Crystal; Space group; System; Method; Calculated smallest direct gap [eV]
Ga₃B₂N₅; I-4m2, #119; +1.5% [001]/[110] shear strain; GGA-PBEsol; 2.920
ScIn3O6; R3; -; PBEsol0; 4.438